Simulation summary

At the OFR2 level, LaAuCuGa2 in P4/nmm ((001) biaxial strain, ε∥ = +1%, ε⊥ = 0) shows a density of states N(E) averaged over approximately EF ± 0.2 eV of 0.575 states/eV per atom.
At the DFT-HSE06 level, BaSr2MgTe4 in Imma shows a cell volume per atom of 36.4 Å3/atom.
At the GW (G0W0 from HSE06) level, 2H-SrNiO3 (at 9 GPa) (remark: doubtful: the differences between the cells may be largely numerical noise or rounding) shows an optical absorption threshold at 10 per micron of 4.350 eV.
According to DFT (LDA), MnFe2Si in Fm-3m (-1% biaxial strain in the (001) plane) has a calculated band gap Eg of 0.00 eV.
At the DFT-HSE06 level, Fe3CoPtNi7 in Pmmm ((001) in-plane biaxial strain of -0.5%) shows a cell volume per atom of 11.7 Å3/atom.
At the DFT (LDA) level, PdNi2Au2In in P3m1 (remark: doubtful: the cells may differ in a second way, such as a distortion that only some of them made, so their differences needn't come from the stated change) shows a density of states N(E) averaged over approximately EF ± 0.2 eV of 0.644 states/eV per atom.
According to DFT-r2SCAN, Ag2V2TiSe6 in P-31m has a density of states N(E) averaged over approximately EF ± 0.4 eV of 0.391 states/eV per atom, a spin polarisation in the vicinity of the Fermi level of 81.99 % and a maximum local spin moment of 1.857 μB.
At the OFR2 level, Mn3Si in Pm-3n (remark: doubtful) shows a density of states N(E) averaged over approximately EF ± 0.2 eV of 1.297 states/eV per atom.